DFT results

Q: What does PBEsol+SOC give for a Co_Pd center in SrPdAs (strontium palladium arsenide) [#194] (1 in every 8 substituted)?
A: The net spin magnetisation per cell is 2.538 μB, the highest spin magnetic moment among all atomic sites is 1.531 μB and the highest atom-resolved orbital moment mL in absolute value is 0.078 μB.

Task: estimate the r²SCAN+rVV10 result for a Pb_Bi center in a sheet of Bi₂Sb₂S₃Te₃ (1 in every 4 substituted) (remark: doubtful).
Answer: net spin magnetisation per cell 1 μB and highest spin magnetic moment among all atomic sites 0.137 μB

Task: estimate the PBEsol+D3 result for a Se_Si center (site 1 of 7) in 21R-SiC [#160] (doped with 14.3% selenium) (remark: doubtful: the moment doesn't fit the electron count, so bands are partly filled on this k-mesh).
Answer: net spin magnetisation per cell 0.866 μB and highest spin magnetic moment among all atomic sites 0.528 μB

Task: estimate the mBEEF result for Hf substituting for Nb in NbCo4Ni [F-43m] (1 in 4) (remark: doubtful).
Answer: net spin magnetisation per cell 23.21 μB

Q: What does r²SCAN+rVV10 give for a neutral Pt vacancy in a sheet of MnPt3O8 (36-atom cell) (remark: not the ground state)?
A: The net spin magnetisation per cell is 6.964 μB and the highest spin magnetic moment among all atomic sites is 2.763 μB.

Q: What does LDA give for a Cr_P center in Ag₃PS₄ [#31] (1 in every 4 substituted)?
A: The net spin magnetisation per cell is 1 μB and the highest spin magnetic moment among all atomic sites is 1.266 μB.

Task: estimate the PBEsol result for As substituting for S (site 2 of 3) in Y3CuSiS7 [P63] (1 in 14) (remark: doubtful).
Answer: net spin magnetisation per cell 0.209 μB and highest spin magnetic moment among all atomic sites 0.044 μB

Task: estimate the HSE03 result for a Co_Mn center (4-fold site) in LaMn₇O₁₂ (lanthanum manganese oxide) [#204] (1 in every 14 substituted) (remark: doubtful: the run may have ended in a false, metastable or unconverged electronic or spin state).
Answer: net spin magnetisation per cell 52 μB and highest spin magnetic moment among all atomic sites 3.643 μB